Simulation summary

Q: What does DFT-PBEsol give for the orthorhombic BaCu₂Se₂ (001) surface (16.0 Å film)?
A: The electron affinity is 2.3 eV.

Task: estimate the DFT-PBEsol result for the YBiO₄ (010) surface in C2/c, No. 15 (5.5 Å film).
Answer: electron affinity 5.7 eV